Simulation summary

Crystal, System, Functional, Remark, Result
surface-hydroxylated (-111)-oriented monoclinic HfO2 carrying 2.3 terminally bound and 2.3 bridged OH per nm², "reaction OH* + BuSH → SBu* + H2O (BuSH = butanethiol), 1.31 nm² supercell", optB88-vdW//r2SCAN+rVV10, not checked against measurements, "final-state energy with products adsorbed, relative to reactants at infinite separation -1.07 eV; net reaction energy with reactants and products at infinite separation -0.09 eV; byproduct desorption energy, E_des 0.98 eV"
clean TiN (100) facet, "reaction [C5H8N]* + Ru(tmm)(CO)3 → [C5H8N]Ru(tmm)(CO)2* + CO (Ru(tmm)(CO)3 = tricarbonyl(trimethylenemethane)ruthenium) at a full inhibitor layer of pentanenitrile (bound by BuCN → C5H8N* + ½ H2; 2.8 per nm²), less one molecule per cell,, 1.78 nm² surface unit cell, gas-phase pressure of 10 Pa", transition-state theory on optB88-vdW//r2SCAN+rVV10, not checked against measurements; a higher saddle may lie on the way; an unconfirmed saddle; with estimated vibrations, "log10 of the net rate per site in s⁻¹ at 150 °C, for this reaction in the absence of competing ones -12.5; log10 of the net rate per site in s⁻¹ at 250 °C, for this reaction in the absence of competing ones -10.5; log10 of the net rate per site in s⁻¹ at 350 °C, for this reaction in the absence of competing ones -9.2"